DFT results

Crystal, Space group, System, Functional, Remark, Result
tetragonal OsO4 (osmium tetroxide), "I-42m, No. 121", at 8 GPa, HSE06+D3, doubtful: two programs disagree under rVV10, mean distance to the nearest neighbour 1.696 Å; shortest distance from O to its first shell of neighbours 1.696 Å; longest distance from O to its first shell of neighbours 1.696 Å
Zn3Ga3Te2SeI3, P31m, on the lattice of Hg3Ga3Te2SeI3, HSE06+D3, -, mean distance to the nearest neighbour 2.556 Å; mean distance from the Zn site to its first shell of neighbours 2.406 Å
La2CoSn, R3m, "+1.6% biaxial strain in the (11-20) plane, other dimensions held", r2SCAN meta-GGA, -, mean distance to the nearest neighbour 2.901 Å; shortest distance from La to its first shell of neighbours 3.052 Å; longest distance from La to its first shell of neighbours 3.834 Å
tetragonal BInNbTi2, "P4/mmm, No. 123", on the lattice of HfTi2InB, r2SCAN meta-GGA, -, mean distance to the nearest neighbour 2.375 Å; mean distance from the Nb site to its 2 nearest neighbours 2.268 Å
Ti3S4Se2, P3m1, on the lattice of Hf3S4Se2, r2SCAN+D3(BJ), -, mean distance to the nearest neighbour 2.501 Å; mean distance from the Ti site to its 6 nearest neighbours 2.518 Å
La2Pd2PSbO2, P4mm, on the lattice of La2Pd2PAsO2, GGA-PBEsol, -, mean distance to the nearest neighbour 2.391 Å; mean distance from the Sb site to its 4 nearest neighbours 2.615 Å
Cs2H2FCl3, Fmm2, "+2.4% uniaxial strain along [100], other dimensions held", r2SCAN meta-GGA, -, mean distance to the nearest neighbour 1.944 Å; shortest distance from Cs to its first shell of neighbours 3.531 Å; longest distance from Cs to its first shell of neighbours 3.566 Å
PtTe5, P2/m, +3.38% shear strain between [010] and [100], r2SCAN meta-GGA, -, mean distance to the nearest neighbour 2.770 Å; shortest distance from Pt to its first shell of neighbours 2.717 Å; longest distance from Pt to its first shell of neighbours 2.743 Å
Cu2CdSiSeTe3, Cm, "-3% uniaxial strain along [100], other dimensions held", HSE06 hybrid DFT, -, mean distance to the nearest neighbour 2.458 Å; shortest distance from Se to its first shell of neighbours 2.303 Å; longest distance from Se to its first shell of neighbours 2.669 Å
BaPt3B2, P6/mmm, on the lattice of BaRh3B2, r2SCAN meta-GGA, -, mean distance to the nearest neighbour 2.345 Å; mean distance from the Pt site to its 4 nearest neighbours 2.222 Å
Al6P2AsSb3, P3m1, on the lattice of Ga6P2AsSb3, r2SCAN meta-GGA, -, mean distance to the nearest neighbour 2.480 Å; mean distance from the Al site to its 4 nearest neighbours 2.531 Å
CuO, I41/a, on the lattice of AgO, r2SCAN meta-GGA, -, mean distance to the nearest neighbour 1.933 Å; mean distance from the Cu site to its first shell of neighbours 1.956 Å
rhombohedral As6Ga8PSb, "R3m, No. 160", on the lattice of Al8PAs6Sb, r2SCAN meta-GGA, -, mean distance to the nearest neighbour 2.454 Å; mean distance from the Ga site to its 4 nearest neighbours 2.476 Å
ZrVCu2Ge4, P4mm, on the lattice of NbVCu2Ge4, GGA-PBEsol, -, mean distance to the nearest neighbour 2.514 Å; mean distance from the Zr site to its 12 nearest neighbours 2.842 Å
tetragonal CdK2Se4Si, "I-42m, No. 121", on the lattice of Ag2CdSiSe4, r2SCAN meta-GGA, -, mean distance to the nearest neighbour 2.384 Å; mean distance from the K site to its 4 nearest neighbours 2.771 Å
tetragonal RbN3 (rubidium azide), "I4/mcm, No. 140", on the lattice of CsN3, r2SCAN meta-GGA, -, mean distance to the nearest neighbour 1.706 Å; mean distance from the Rb site to its 8 nearest neighbours 3.285 Å
monoclinic InN6Sc2Y3, "C2/m, No. 12", "+3.6% uniaxial strain along [010], other dimensions held", r2SCAN meta-GGA, -, mean distance to the nearest neighbour 2.298 Å; shortest distance from Sc to its first shell of neighbours 2.227 Å; longest distance from Sc to its first shell of neighbours 2.467 Å
hexagonal CsS4TlY2, "P-6m2, No. 187", on the lattice of CsY2TlSe4, HSE06 hybrid DFT, -, mean distance to the nearest neighbour 3.005 Å; mean distance from the S site to its 3 nearest neighbours 2.828 Å
tetragonal BaGeMn, "P4/nmm, No. 129", -3% biaxial strain in the (100) plane, r2SCAN meta-GGA, -, mean distance to the nearest neighbour 2.845 Å; shortest distance from Ba to its first shell of neighbours 3.397 Å; longest distance from Ba to its first shell of neighbours 3.671 Å; strain normal to the (100) plane 0.271 %
Ti2Pt2S3Se5, Pm, "+2.25% uniaxial strain along [001], other dimensions held", rVV10, -, mean distance to the nearest neighbour 2.503 Å; shortest distance from S to its first shell of neighbours 2.448 Å; longest distance from S to its first shell of neighbours 2.455 Å
monoclinic F4K2OSTe, "Cm, No. 8", on the lattice of Rb2TeSOF4, r2SCAN meta-GGA, -, mean distance to the nearest neighbour 2.143 Å; mean distance from the K site to its first shell of neighbours 3.112 Å
rocksaline MgMoN2, -, "-4.5% biaxial strain in the (10-10) plane, other dimensions held", r2SCAN meta-GGA, -, mean distance to the nearest neighbour 2.054 Å; shortest distance from Mo to its first shell of neighbours 2.060 Å; longest distance from Mo to its first shell of neighbours 2.102 Å
tetragonal AgInSe2 (silver indium selenide), "P-4m2, No. 115", on the lattice of AgGaSe2, r2SCAN meta-GGA, -, mean distance to the nearest neighbour 2.533 Å; mean distance from the In site to its 4 nearest neighbours 2.530 Å
cubic NiTi2W, "Fm-3m, No. 225", "+1.5% uniaxial strain along [001], other dimensions held", r2SCAN meta-GGA, -, mean distance to the nearest neighbour 2.675 Å; shortest distance from Ti to its first shell of neighbours 2.675 Å; longest distance from Ti to its first shell of neighbours 2.675 Å